Calculated properties

- Ba3Cu3SiGe2 [#155]: PBE ΔEf -0.3 eV per atom